Al substituting for Mo at the coincidence interface of tetragonal MoSi2(110) with Ta-terminated WC-type TaN(0001), 0.71 nm² of interface per solute atom, surface cell ratio 4:9, relative rotation 0.1°, residual TaN strain 2.8% / 2.5% by r2SCAN (remark: not checked against measurements; an idealized interface, with no sites tried inside the TaN) → energy of the solute at its most stable segregation site minus that on a substitutional site in bulk MoSi2 -2.04 eV
Al substituting for Si at the coincidence interface of tetragonal MoSi2(110) with N-terminated TiN(111), solute on the most compressed Si site, one per 0.71 nm², 4:9 cell match, 0.1° rotation, TiN strain 0.9% and 0.6% by r2SCAN (remark: not checked against measurements; an idealized interface, with no sites tried inside the TiN) → solute binding energy relative to a substitutional site in bulk MoSi2, negative if bound -0.67 eV